elementary step cyclo[CH<sub>2</sub>CH<sub>2</sub>CH<sub>2</sub>CH<sub>2</sub>CH<sub>2</sub>CH]* → cyclo[CH<sub>2</sub>CH<sub>2</sub>CH<sub>2</sub>CH<sub>2</sub>CHCH]* + H* on the Ru(10-15) surface
functional: optB88-vdW//rev-vdW-DF2
remark: the same calculation in rev-vdW-DF2 missed its lab check
forward barrier E<sub>a</sub>,fwd, referenced to the adsorbed reactant: 0.14 eV

surface reaction chd(ads) → cyclo[CH<sub>2</sub>CHCHCHCHCH](ads) + H(ads) on Rh(111), chd: 1,3-cyclohexadiene
functional: RPBE//rev-vdW-DF2
remark: the saddle is mainly another motion than the bond's breaking
forward barrier E<sub>a</sub>,fwd, referenced to the adsorbed reactant: 0.31 eV
transition-state energy relative to the gas-phase reactant: -0.39 eV

CCHCHCHCHCC* → CCHCHCCHCC* + H* on Mo(110)
functional: rev-vdW-DF2
remark: this method missed its lab check
forward barrier E<sub>a</sub>,fwd, referenced to the adsorbed reactant: 0.60 eV